Computed values

Task: estimate the DFT (LDA) result for AlAs₂In₂P (Cm).
Answer: computed Eg^dir 0.657 eV

When O2Si (amorphous) is measured, the ionisation energy is 9.4 eV.
Task: estimate the rVV10 result for the (010) facet of O₂Si (Cc) (t_film = 13.1 Å).
Answer: ionization potential (IP) 6.60 eV

Q: What does DFT (PBE) give for the (001) facet of ordered RuSbTe₀.₅S₀.₅ (P2₁) (t_film = 12.0 Å)?
A: The work function Φ is 4.05 eV.

Task: estimate the optB88-vdW result for the (001) facet of KSe₂V (C2/c) (t_film = 7.8 Å).
Answer: EA 4.01 eV

Q: What does SCAN give for the (0001) facet of lonsdaleite Si (H-terminated 9.5 Å slab)?
A: The EA is 3.70 eV.

Q: What does DFT (r2SCAN) give for the (112̄0) facet of CN₂Ti₂Zr (P3m1) (t_film = 6.2 Å)?
A: The electronic DOS in a window of about ±0.2 eV centered on the Fermi energy is 0.440 states/eV per atom.

Q: What does DFT (PBE) give for the (100) surface of Pt5PdSi3 (C2) (18.4 Å film)?
A: The E_surf is 1.34 J m-2.

Task: estimate the PET-OMAD-S+D3(BJ) (machine-learned potential) result for Mg_Li in CLi (Immm) (substitution level 1/16).
Answer: energy of substitution -0.47 eV

Task: estimate the DFT (PBE) result for Se_Br in ordered KBr₀.₇₅Cl₀.₂₅ (Pm3̄m) (substitution level 1/12).
Answer: a 6.624 Å, average nearest-neighbor distance at the 6-coordinate dopant site 3.347 Å and volume change per atom 0.547 %

Task: estimate the r2SCAN+D3(BJ) result for Sn3SSe5 (P31m).
Answer: formation enthalpy -0.46 eV atom⁻¹

Q: What does DFT (PBE) give for ordered Zn₀.₈Cd₀.₂S₀.₂Se₀.₄Te₀.₄ (Cm)?
A: The effective mass of electrons is 0.08 m_0.

Task: estimate the revPBE result for a (001) film of ScN (about 11 Å thick, with Ti for the outermost Sc).
Answer: work function Φ 2.92 eV

Q: What does WC give for a two-dimensional structure of Mo₃SSe₂Te₃ (remark: doubtful: it includes the strain energy of another functional's geometry)?
A: The ΔE_mix vs. isostructural 2D MoSTe and 2D MoSeTe is 3.366 meV/atom.

Task: estimate the DFT (PBE) result for the (110) facet of bcc Fe (t_film = 22.0 Å).
Answer: electronic DOS in a window of about ±0.2 eV centered on the Fermi energy 1.036 states/eV per atom, spin polarisation of the electronic states near the Fermi level 28.16 % and maximum site-projected spin moment 2.549 μB

Q: What does DFT (r2SCAN) give for the (110) facet of zinc-blende CTa (t_film = 6.8 Å)?
A: The ionization potential (IP) is 4.33 eV.

Q: What does DFT (PBEsol) give for the (101̄0) facet of 3R-CuInO₂ (t_film = 3.8 Å)?
A: The work function Φ is 5.46 eV.

Task: estimate the DFT (LDA) result for a two-dimensional structure of AsFMo (R3m) (layer count 2) (remark: doubtful).
Answer: ionization potential (IP) 5.98 eV

Q: What does PBE0@PBE give for a sheet of 1T-HfSe2 (P-3m1) (4 layers)?
A: The EA is 4.46 eV.

Q: What does DFT (LDA) give for a two-dimensional structure of SSb₂Te₂?
A: The EA is 4.64 eV.

Q: What does DFT (PBEsol) give for a (100) film of RbC2N3 (about 9 Å thick)?
A: The computed Eg^dir is 4.506 eV.

Task: estimate the DFT (LDA) result for N_C (site 1 of 4) in 8H-CSi (12.5% N substitution) (remark: doubtful).
Answer: net magnetic moment of the simulation cell (spin only) 0.134 μB and maximum site-projected spin moment 0.054 μB

Task: estimate the DFT (PBEsol) result for ordered GaP₀.₂As₀.₈ (R3m) (remark: without LO-TO splitting).
Answer: highest-frequency Γ mode without LO–TO splitting 357 1/cm

Q: What does HSE06@PBE give for the (112̄0) facet of PbSeSnTe (R3m) (t_film = 6.6 Å)?
A: The computed Eg^dir is 1.108 eV.

Q: What does DFT (r2SCAN) give for neutral v_Si (next to 6 Ir and 3 Ti) in GeIr₃Si₂Ti₃ (P3) (pure-element reservoirs, 27-atom supercell) (remark: doubtful: it includes the strain energy of another functional's geometry)?
A: The defect formation enthalpy ΔHf is 2.08 eV.